Crystal, Symmetry, Case, Theory, Remark, Electronic density of states near the Fermi level (within about 0.2 eV) [states/eV per atom]
Li, Im-3m, "(110) surface, 4.9 Å film", PBE, -, 0.514
FeS, Pnma, "(001) surface, 11.1 Å film", r²SCAN, doubtful, 0.612
monoclinic ZrMoSe₄, "Cm, #8", "free-standing 2D crystal, number of layers: 1", PBE, -, 0.559
trigonal MnFeNi, "P3m1, #156", "(112̄0) surface plane, t_film = 6.1 Å", PBEsol, "doubtful: a missing or small moment may come from starting with too little spin, or none", 1.616